r2SCAN + SOC predicts that electrons in SrSnGeO5 in C2/c has a Seebeck coefficient S at T = 900 K and doping concentration 1e+18 cm⁻³ of -503 uV/K, a Seebeck coefficient S at T = 900 K and doping concentration 1e+19 cm⁻³ of -307 uV/K and a Seebeck coefficient S at T = 900 K and doping concentration 1e+20 cm⁻³ of -132 uV/K. r2SCAN + SOC gives p-type conduction in magnesium boron nitride in P4/mmm (remark: The undoped crystal's own electrons and holes change the coefficient by 10 μV/K or more up to 10¹⁸ per cm³ at 600 K and up to 10¹⁹ at 900 K, and the second set's often at heavier doping and lower temperature too. Those values, of which some even have their sign reversed, hang on the gap, and on giving electrons and holes the same relaxation time. r2SCAN usually makes a gap too narrow. HSE06 gives these bands a gap of 1.26 eV) a Seebeck coefficient S at T = 900 K and doping concentration 1e+18 cm⁻³ of -32 uV/K, a Seebeck coefficient S at T = 900 K and doping concentration 1e+19 cm⁻³ of 428 uV/K, a Seebeck coefficient S at T = 900 K and doping concentration 1e+20 cm⁻³ of 413 uV/K and a Seebeck coefficient S at T = 900 K and doping concentration 1e+21 cm⁻³ of 217 uV/K. r2SCAN + SOC gives p-type conduction in BaAgAlF₆ in P312 (remark: The holes are so heavy that they may hop rather than move in bands, which the calculation assumes) a Seebeck coefficient S at T = 900 K and doping concentration 1e+18 cm⁻³ of 871 uV/K, a Seebeck coefficient S at T = 900 K and doping concentration 1e+19 cm⁻³ of 673 uV/K, a Seebeck coefficient S at T = 900 K and doping concentration 1e+20 cm⁻³ of 474 uV/K and a Seebeck coefficient S at T = 900 K and doping concentration 1e+21 cm⁻³ of 274 uV/K. HSE06 + SOC predicts that p-type conduction in Sr₃Ge₂N₂ in P2₁/m has a Seebeck coefficient S at T = 900 K and doping concentration 1e+18 cm⁻³ of -8 uV/K, a Seebeck coefficient S at T = 900 K and doping concentration 1e+19 cm⁻³ of -9 uV/K, a Seebeck coefficient S at T = 900 K and doping concentration 1e+20 cm⁻³ of -9 uV/K and a Seebeck coefficient S at T = 900 K and doping concentration 1e+21 cm⁻³ of -15 uV/K. r2SCAN + SOC gives holes in YPSe4 in P-1 a Seebeck coefficient S at T = 900 K and doping concentration 1e+18 cm⁻³ of 742 uV/K, a Seebeck coefficient S at T = 900 K and doping concentration 1e+19 cm⁻³ of 549 uV/K, a Seebeck coefficient S at T = 900 K and doping concentration 1e+20 cm⁻³ of 351 uV/K and a Seebeck coefficient S at T = 900 K and doping concentration 1e+21 cm⁻³ of 156 uV/K. HSE06 predicts that p-type conduction in neodymium oxytelluride in I4/mmm has a Seebeck coefficient S at T = 900 K and doping concentration 1e+18 cm⁻³ of 747 uV/K, a Seebeck coefficient S at T = 900 K and doping concentration 1e+19 cm⁻³ of 549 uV/K, a Seebeck coefficient S at T = 900 K and doping concentration 1e+20 cm⁻³ of 351 uV/K and a Seebeck coefficient S at T = 900 K and doping concentration 1e+21 cm⁻³ of 161 uV/K. r2SCAN + SOC predicts that p-type conduction in sodium hexachlororhodate(III) in P-31c (remark: The holes are so heavy that they may hop rather than move in bands, which the calculation assumes) has a Seebeck coefficient S at T = 900 K and doping concentration 1e+18 cm⁻³ of 831 uV/K, a Seebeck coefficient S at T = 900 K and doping concentration 1e+19 cm⁻³ of 632 uV/K, a Seebeck coefficient S at T = 900 K and doping concentration 1e+20 cm⁻³ of 434 uV/K and a Seebeck coefficient S at T = 900 K and doping concentration 1e+21 cm⁻³ of 234 uV/K. r2SCAN + SOC gives p-type conduction in InNbO₃ in R-3 (remark: The undoped crystal's own electrons and holes change the coefficient by 10 μV/K or more up to 10¹⁸ per cm³ at 900 K, and the second set's often at heavier doping and lower temperature too. Those values hang on the gap, and on giving electrons and holes the same relaxation time. r2SCAN usually makes a gap too narrow. HSE06 gives these bands a gap of 1.53 eV) a Seebeck coefficient S at T = 900 K and doping concentration 1e+18 cm⁻³ of 523 uV/K, a Seebeck coefficient S at T = 900 K and doping concentration 1e+19 cm⁻³ of 371 uV/K, a Seebeck coefficient S at T = 900 K and doping concentration 1e+20 cm⁻³ of 186 uV/K and a Seebeck coefficient S at T = 900 K and doping concentration 1e+21 cm⁻³ of 59 uV/K.